First-principles data

Compound  Symmetry  Theory  Electron-phonon coupling λ
BBeZr  #194  linear response in r2SCAN  0.44